Simulation summary

When Cd diffusion by exchange with a vacancy in cubic AlOs (Pm-3m) (substitutional on the Os site, paired with an Os vacancy, chemical potentials limited by the elemental phases or spontaneous vacancy formation, competing compounds neglected) is calculated with RPBE on r2SCAN geometries (remark: the same calculation in r2SCAN missed its lab check; an upper bound; diffusion in real samples may be far faster), the activation energy of diffusion with equilibrium vacancies (Os-rich) is 3.86 eV and the activation energy of diffusion with equilibrium vacancies (Al-rich) is 3.14 eV.
We ran RPBE on r2SCAN geometries on Pt migration by the vacancy mechanism in V2N (P-31m) (on V's site, paired with a vacancy of V, rich limits set by the pure elements or spontaneous vacancies, ignoring other compounds) (remark: the same calculation in r2SCAN missed its lab check; diffusion in real samples may be far faster) and found that its activation energy of diffusion with equilibrium vacancies (V-rich) is 4.52 eV and its activation energy of diffusion with equilibrium vacancies (N-rich) is 3.25 eV.
When Ta diffusion by exchange with a vacancy in cubic TiRu (Pm-3m) (Ta_Ru + V_Ru start, lowest-energy pair with Ta on the Ti site, rich limits from the elemental phases or spontaneous vacancy formation, competing phases ignored) is calculated with DFT (r2SCAN) (remark: this method missed its lab check; an upper bound; diffusion in real samples may be far faster), the activation energy of diffusion with equilibrium vacancies (Ru-rich) is 7.05 eV and the activation energy of diffusion with equilibrium vacancies (Ti-rich) is 5.36 eV.
When Cr diffusion by exchange with a vacancy in cubic W (Pm-3n) (replacing tungsten, with a tungsten-site vacancy as its partner) is calculated with RPBE on r2SCAN geometries (remark: the same calculation in r2SCAN missed its lab check on differences between solutes), the activation energy of diffusion with equilibrium vacancies is 6.10 eV and the activation energy of diffusion at a fixed vacancy concentration is 2.63 eV.